Calculations on near-interfacial V_O defect with one N atom added, a-SiO2 on a-InGaZnO4 (0.3 Å into the amorphous SiO2 from interface 1) with DFT-r2SCAN (remark: one site in one model; includes a wider rearrangement of the stack; the same calculation in HSE06 missed its lab check) yield a transition level above valence band of amorphous InGaZnO4 (+3/+1) of 0.81 eV and a transition level above valence band of amorphous InGaZnO4 (+1/-1) of 1.18 eV.

With DFT-HSE06, we obtain for near-interfacial V_O defect with one N atom added, a-Al2O3 on a-InGaZnO4 (1.5 Å into the amorphous InGaZnO4 from interface 1) (remark: one site in one model; the glass itself may hold the carrier; the passivant doesn't stay bonded at the defect; the defect moves or rebonds away from this site; a nearby site is lower; a lower state of another sort isn't counted; its depth differs with its charge; this method missed its lab check) a transition level above valence band of amorphous InGaZnO4 (+4/+3) of 1.64 eV.